Q: What does DFT-PBE give for Mo2Si5C7 (R3m, rhombohedral) (P = 2 GPa)?
A: The electronic density of states near the Fermi level (within about 0.4 eV) is 0.264 states/eV per atom.

Q: What does DFT-PBEsol give for Co2CaSi4O12 (C2, monoclinic)?
A: The electronic density of states near the Fermi level (within about 0.4 eV) is 0.440 states/eV per atom and the spin polarisation of the electronic states near the Fermi level is -66.33 %.

Task: estimate the DFT-PBEsol result for Pt3CoSi4 (P21/m) (+3% biaxial strain in the (010) plane, other dimensions held).
Answer: electronic density of states near the Fermi level (within about 0.4 eV) 0.285 states/eV per atom, E_strain 32.75 meV atom⁻¹ and mean in-plane stress (negative in compression) 11.61 GPa

Q: What does DFT-PBE give for Al2Nb3Hf3C4 (P3m1, trigonal)?
A: The electronic density of states near the Fermi level (within about 0.4 eV) is 0.330 states/eV per atom.

Q: What does GFN1-xTB (tight binding) give for MoW2S9 (Cmmm) (at 4 GPa)?
A: The electronic density of states near the Fermi level (within about 0.4 eV) is 0.302 states/eV per atom.

Task: estimate the r²SCAN+rVV10 result for Ni6FeMn (Cmmm, orthorhombic) (+3% biaxial (001) strain at constant perpendicular cell length).
Answer: electronic density of states near the Fermi level (within about 0.4 eV) 0.516 states/eV per atom, spin polarisation of the electronic states near the Fermi level -41.20 % and largest local magnetic moment (spin contribution) 3.609 Bohr magnetons

Task: estimate the vdW-DF2 result for WNb2TaO8 (P-1, triclinic) (-2% strain applied along the [010] axis).
Answer: electronic density of states near the Fermi level (within about 0.4 eV) 0.423 states/eV per atom

Task: estimate the DFT-PBEsol result for Hf2Zr5N7 (C2/m) (-1.2% biaxial strain in the (010) plane).
Answer: electronic density of states near the Fermi level (within about 0.4 eV) 0.308 states/eV per atom, E_strain 5.809 meV atom⁻¹ and mean in-plane stress (negative in compression) -6.611 GPa

Task: estimate the DFT-r2SCAN result for Mn2YGe2C (P4/mmm, tetragonal) (non-spin-polarized).
Answer: electronic density of states near the Fermi level (within about 0.4 eV) 0.701 states/eV per atom

Q: What does LAK give for ordered Hf0.5Zr0.5N (C2, monoclinic)?
A: The electronic density of states near the Fermi level (within about 0.4 eV) is 0.297 states/eV per atom.

Q: What does DFT-PBE give for SnCdO2 (Cm) (Cm order with 33% unlike pairs)?
A: The electronic density of states near the Fermi level (within about 0.4 eV) is 0.085 states/eV per atom and the relative energy vs. the Cm ordering with 100% heteroatomic pairs is 91.29 meV atom⁻¹.

Q: What does WC give for CsGa7 (R-3m) (-1% uniaxial strain along [0001])?
A: The electronic density of states near the Fermi level (within about 0.4 eV) is 0.190 states/eV per atom.

Task: estimate the DFT-PBE result for VZrHfN3 (P-3m1, trigonal) (ordered, space group P-3m1, 0% unlike pairs).
Answer: electronic density of states near the Fermi level (within about 0.4 eV) 0.541 states/eV per atom

Task: estimate the DFT-PBE result for Fe (I4/mmm, tetragonal).
Answer: electronic density of states near the Fermi level (within about 0.4 eV) 1.282 states/eV per atom and largest local magnetic moment (spin contribution) 1.587 Bohr magnetons
In the lab, Fe (γ, Fm-3m) shows an ordered moment of 0.7 μB (for Fe, neutron diffraction).

Q: What does optB88-vdW give for Co2NiB (Pnma, orthorhombic)?
A: The electronic density of states near the Fermi level (within about 0.4 eV) is 1.046 states/eV per atom, the spin polarisation of the electronic states near the Fermi level is -49.24 % and the largest local magnetic moment (spin contribution) is 1.069 Bohr magnetons.

Q: What does DFT-PBE give for Ni2ZnO4 (Fd-3m, cubic) (non-spin-polarized) (remark: doubtful)?
A: The electronic density of states near the Fermi level (within about 0.4 eV) is 0.834 states/eV per atom.

Task: estimate the DFT-PBEsol result for MnFePt2 (Pmmm).
Answer: electronic density of states near the Fermi level (within about 0.4 eV) 0.654 states/eV per atom and largest local magnetic moment (spin contribution) 3.402 Bohr magnetons

Q: What does DFT-PBE give for TiW2HfO8 (Cmm2, orthorhombic) (+1.5% biaxial (001) strain at constant perpendicular cell length)?
A: The electronic density of states near the Fermi level (within about 0.4 eV) is 0.442 states/eV per atom, the E_strain is 7.746 meV atom⁻¹ and the mean in-plane stress (negative in compression) is 7.368 GPa.

Q: What does DFT-PBEsol give for Ag2CuSn (Pm) (-0.8% uniaxial strain along [010])?
A: The electronic density of states near the Fermi level (within about 0.4 eV) is 0.260 states/eV per atom.

Task: estimate the DFT-PBEsol result for VO2(B) (C2/m) (+1.8% shear strain between [010] and [001]).
Answer: electronic density of states near the Fermi level (within about 0.4 eV) 0.430 states/eV per atom, spin polarisation of the electronic states near the Fermi level 82.17 %, largest local magnetic moment (spin contribution) 0.792 Bohr magnetons, E_strain 0.734 meV atom⁻¹ and shear stress component 1.178 GPa

Q: What does BLYP give for VWO4 (Pmn21, orthorhombic) (ε_biax = +3% in the (010) plane)?
A: The electronic density of states near the Fermi level (within about 0.4 eV) is 0.477 states/eV per atom, the spin polarisation of the electronic states near the Fermi level is 39.46 % and the largest local magnetic moment (spin contribution) is 1.293 Bohr magnetons.

Task: estimate the DFT-PBE result for CuCo (P3m1, trigonal).
Answer: electronic density of states near the Fermi level (within about 0.4 eV) 0.692 states/eV per atom, spin polarisation of the electronic states near the Fermi level -50.70 %, largest local magnetic moment (spin contribution) 1.647 Bohr magnetons and ΔE vs. P63/mmc order -81.50 meV atom⁻¹

Task: estimate the DFT-PBEsol result for Ti2Hf3Nb2C7 (Imm2) (at 20 GPa).
Answer: electronic density of states near the Fermi level (within about 0.4 eV) 0.235 states/eV per atom

Q: What does PBE+D3(BJ) give for Bi5SbS6 (P3m1)?
A: The electronic density of states near the Fermi level (within about 0.4 eV) is 0.145 states/eV per atom.